PBEsol ΔSCF on r²SCAN geometries gives Ti_{Hf}–Al_{Hf} in monoclinic HfO2 in P2_1/c, #14 (charge -1, atom: Al with 6 O at 1.85 to 2.12 Å, part of the defect) (remark: such values missed their lab check, which had only other elements) an Al 2p core-level binding energy shift relative to substitutional Al on the Hf site in charge state -1 of 0.00 eV.
hybrid DFT (HSE06) gives Mg_{Ga}–In_{Ga} in monoclinic Ga2O3 (charge 0, spin 1/2, on the Ga site with 6 O at a mean 2.00 Å and the Ga site with 6 O at a mean 2.00 Å, about C1 symmetry, nucleus: O with 3 Ga at 1.85 to 1.93 Å, 2.75 Å from the atom with the most spin) a principal component of A(¹⁷O) with the smallest absolute value of 0.56 MHz, a ¹⁷O principal hyperfine coupling constant (middle by magnitude) of 0.72 MHz, a principal component of A(¹⁷O) with the largest absolute value of -17.4 MHz and a core contribution to the ¹⁷O Fermi contact term of 4.73 MHz.